Q: What does HSE06 on r2SCAN geometries give for an O atom (bonded to 3 Ga; to 2 Ga without the defect; 2.72 Å from the defect) at an O vacancy holding one H (charge +1; as H on metal; the missing O was bonded to 1 In and 2 Ga; nearest metals Ga at 1.8 Å, Ga at 2.0 Å, In at 2.5 Å, In at 3.2 Å and Zn at 3.2 Å) in a-InGaZnO4 obtained at a quenching rate of 270 K ps⁻¹ (remark: such values missed their lab check; a learned potential made the glass; includes a lasting rearrangement of the glass)?
A: The ¹⁷O quadrupole coupling C_Q (eQV_zz/h) is 5.92 MHz.

Q: What does r2SCAN+rVV10 give for the etch step (*O)3Si(CH3) + HF(g) + NH3(g) → (*O)3SiF + CH4(g) + NH3(g) (HF replacing CH3, with NH3 as the proton's relay) on a-SiO2 surface at a coverage of 4.1 Si-CH3 nm⁻² (surface Si with pre-reaction bonds to O of 1.62, 1.64 and 1.67 Å and to C of 1.85 Å, of which the 1.85 Å one breaks, lateral cell area 1.45 nm²) (remark: may include the release of crowding strain; one patch of a glass that a learned potential made; one site of one small amorphous model)?
A: The ΔZPE of reaction (isolated reactants to isolated products) is 0.04 eV.